DFT results

Mg2 S3 Se3 Sn1 Zn3 (P31m, no. 157) by GGA-PBE → heat of formation -0.8 eV per atom